Computed values

## diamond cubic Si, V_Si-Ga_Si complex, charge 0, spin 1/2, about Cs symmetry, nucleus: Si with 4 Si at 2.35 to 2.36 Å, 3.83 Å from the atom with the most spin, mean of 2 alike
DD-PBE0 on HSE06 geometries results
local spin population from Voronoi analysis: 0.036 electrons

## (Mg, Ta) co-doped layered hexagonal AlN with 16.7% Mg and 8.33% Ta on the cation sites, layers held flat, 0% biaxial strain relative to the wurtzite phase's (0001) plane, one Al36Mg8Ta4N48 SQS cell
DFT (r2SCAN) results
remark: not checked against measurements
lattice parameter a: 3.184 Å
cell parameter c: 4.444 Å